r2SCAN run on orthorhombic Sr2Au3Al (No. 25) finished: bulk modulus B = 55 GPa
HISS+SOC run on orthorhombic BiSF (No. 62), nanosheet, 3L finished: electron effective mass = 1.00 m_e
PBEsol run on KYO2 (P63/mmc), (11-20) surface, 5.1 Å film finished: computed energy band gap = 1.73 eV
LDA run on rhombohedral NaAg2SbBr6 (No. 146), neutral silver monovacancy (site 2 of 2), 30 atoms per supercell, pure elements as reference (remark: doubtful: it includes the strain energy of another functional's geometry) finished: defect formation enthalpy ΔHf = 0.48 eV
HSE06 run on Sc3Hf5P8 (R-3m), Cl substituting for P (next to 4 Hf and 2 Sc), 12.5% Cl finished: electronic density of states near the Fermi level (within about 0.4 eV) = 0.246 states/eV per atom
HSE06 run on monoclinic ordered SrScAgTe0.5Se2.5 (No. 8) (remark: doubtful: it includes the strain energy of another functional's geometry) finished: SrScAgTe3–SrScAgSe3 mixing energy (Cmcm endmembers as reference) = -3.686 meV/atom
SCAN run on Ra2ZrSnO6 (Fm-3m), Rb substituting for Ra, 1 in 8 finished: largest local spin magnetic moment μ_spin = 0.041 Bohr magnetons
WC run on PtAu3 (P4/mmm), (110) surface, 8.1 Å film finished: computed energy band gap = 0.00 eV
MACE-MPA-0 (machine-learned potential) run on Fe3GaSn2 (P6/mmm), neutral Sn vacancy, 36-atom cell, from the pure elements finished: defect formation enthalpy ΔHf = 1.69 eV
r2SCAN run on monoclinic BaYMnS4 (No. 11) finished: unit cell dimension a = 6.624 angstrom, b-axis length = 6.291 angstrom, length of lattice vector c = 8.560 angstrom
TM run on monoclinic aluminum antimonide (No. 8), (010) slab, film 9.6 angstroms in thickness (remark: doubtful: it includes the strain energy of another functional's geometry) finished: surface energy γ = 0.50 J m⁻²
r2SCAN+rVV10 run on CsCl-type CoSi (Pm-3m), Fe substituting for Si, 1 in 16 finished: electronic density of states near the Fermi level (within about 0.4 eV) = 0.452 states/eV per atom, spin polarization around the Fermi energy = -57.08 %, M_tot per cell = 19.41 Bohr magnetons, largest local spin magnetic moment μ_spin = 3.126 Bohr magnetons
mTASK run on orthorhombic ordered MoS0.5Te1.5 (No. 31) finished: directionally averaged hole effective mass (harmonic mean) = 1.530 m_e
SCAN+rVV10 run on monoclinic CaAgAuSiS4 (No. 5) finished: strong optical absorption onset E_onset at 10 μm⁻¹ = 2.955 eV, power reflection coefficient at 589 nm = 21.98 %, real part of the complex refractive index at 589 nm = 2.765, Im(ñ) at 589 nm = 0.036, real part of the complex refractive index at 193 nm = 2.210, Im(ñ) at 193 nm = 1.673
r2SCAN run on IrWO5 (Amm2), neutral W-on-Ir antisite, 28-atom cell finished: electronic density of states near the Fermi level (within about 0.4 eV) = 0.312 states/eV per atom
HSE06 run on monoclinic La5Ir2Zn5 (No. 12), (100) slab, film 17.2 angstroms in thickness finished: work function = 2.58 eV
r2SCAN+SOC run on tetragonal BaCa2Au2 (No. 139) finished: electronic density of states near the Fermi level (within about 0.4 eV) = 0.665 states/eV per atom
MS0 run on rhombohedral Y8CSe3S4 (No. 166), neutral yttrium monovacancy (next to 3 S and 3 Se), 32 atoms per supercell, pure elements as reference (remark: doubtful: it includes the strain energy of another functional's geometry) finished: defect formation enthalpy ΔHf = 0.82 eV
r2SCAN run on monoclinic SrPtAlGaSi (No. 5) finished: volume per atom = 19.7 A^3/atom
r2SCAN run on monoclinic Ti7Nb3 (No. 12) finished: electronic density of states near the Fermi level (within about 0.2 eV) = 1.484 states/eV per atom
PBEsol run on trigonal V2W5C2N5 (No. 156) finished: formation energy = -0.59 eV per atom
r2SCAN+SOC run on Mg4PdAg2 (R-3m), Cd substituting for Ag, 1 in 8 finished: electronic density of states near the Fermi level (within about 0.4 eV) = 0.304 states/eV per atom
HSE06 run on tetragonal Pt8Te (No. 139), (001) slab, film 4.0 angstroms in thickness finished: computed energy band gap = 0.00 eV
PBEsol run on K2CdSiTe4, thin (100)-oriented layer, roughly 13 angstroms thick, using the ordered phase's crystallographic axes finished: computed energy band gap = 1.29 eV
WC run on WRu5Si4 (P4/mmm) finished: formation energy = -0.54 eV per atom
r2SCAN run on tetragonal Sr2FeO3F (No. 107) finished: largest local spin magnetic moment μ_spin = 3.779 Bohr magnetons
MVS run on hexagonal TiMo3N4 (No. 194), carbon dopant on a nitrogen site (next to 6 Mo), 12.5% C substitution finished: electronic density of states near the Fermi level (within about 0.4 eV) = 0.415 states/eV per atom
HSE06 run on rhombohedral MgSc2Au4In (No. 166), (11-20) slab, film 7.0 angstroms in thickness (remark: doubtful: it includes the strain energy of another functional's geometry) finished: surface energy γ = 1.07 J m⁻²
PBEsol run on monoclinic ordered Sc0.1Ga0.1Al0.8N (No. 8) (remark: doubtful: it relaxed to a cell whose proportions differ from the given one's by over 8%) finished: electron effective mass = 0.46 m_e
PBEsol run on monoclinic Nb2S (No. 12) finished: formation energy = -0.76 eV per atom
r2SCAN run on ordered InP0.75Sb0.25, thin (11-20)-oriented layer, t_film ≈ 11 Å, surface ∥ parent {110}_cubic finished: computed Eg^dir = 1.085 eV
MACE-MPA-0 (machine-learned potential) run on monoclinic Fe3Co2Pt3Ni4 (No. 6), neutral cobalt monovacancy (next to 4 Fe, 2 Ni and 6 Pt), 24 atoms per supercell, pure elements as reference finished: defect formation enthalpy ΔHf = 1.16 eV